Simulation summary

1. Fr4TlF5 (I4), neutral antisite Fr on the Tl sublattice, 40-site supercell, all Δμ = 0 relative to the elemental phases: r²SCAN+rVV10 formation energy -1.79 eV
2. Ga2Al2P3As (P1), neutral Ga-on-P antisite (site 6 of 6), 32-atom cell, from the pure elements: LAK (remark: doubtful: it includes the strain energy of another functional's geometry) formation energy 4.06 eV
3. Ca2PtPd3Al4 (P-4m2), neutral Al vacancy (site 3 of 3), 30-atom cell, from the pure elements: MACE-MPA-0 (machine-learned potential) formation energy 1.77 eV
4. Mg3HfCo8 (P3m1), neutral Mg-site vacancy (next to 12 Co and 4 Mg), 36-site supercell, all Δμ = 0 relative to the elemental phases: r²SCAN+rVV10 (remark: doubtful: it includes the strain energy of another functional's geometry) formation energy 2.34 eV
5. MnTiF6 (Fm-3m), neutral Mn-site vacancy, 32-site supercell, all Δμ = 0 relative to the elemental phases: HSE06 hybrid DFT (remark: doubtful: it includes the strain energy of another functional's geometry) formation energy 9.12 eV
6. SrFe2P4 (I4/mmm), neutral antisite P on the Fe sublattice, 28-site supercell, all Δμ = 0 relative to the elemental phases: DFT (PBEsol) formation energy 2.92 eV
7. Au7AgIn6Sn2 (Pmm2), neutral Au vacancy (site 2 of 5), 32-atom cell, from the pure elements: r2SCAN meta-GGA formation energy 0.77 eV
8. Cd5ZnS6 (Pm), neutral Cd-site vacancy (site 4 of 5), 24-site supercell, all Δμ = 0 relative to the elemental phases: MACE-MPA-0 (machine-learned potential) formation energy 2.97 eV
9. Ba3Sc2TaO9 (P-3m1), neutral antisite Ba on the Sc sublattice, 30-site supercell, all Δμ = 0 relative to the elemental phases: HSE06 hybrid DFT (remark: doubtful: it includes the strain energy of another functional's geometry) formation energy 5.35 eV
10. ordered Hg0.25Zn0.75S0.25Se0.75 (P1), neutral antisite Hg on the Zn sublattice (next to 2 S and 2 Se), 32-site supercell, all Δμ = 0 relative to the elemental phases: HSE06 hybrid DFT formation energy 1.32 eV
11. Sc2Rh4ZnGa (P4/mmm), neutral antisite Zn on the Rh sublattice, 32-site supercell, all Δμ = 0 relative to the elemental phases: DFT (PBEsol) formation energy 1.21 eV
12. Pb7SnS4Se4 (P2/m), neutral Se-site vacancy, 32-site supercell, all Δμ = 0 relative to the elemental phases: DFT (PBEsol) (remark: doubtful) formation energy 2.12 eV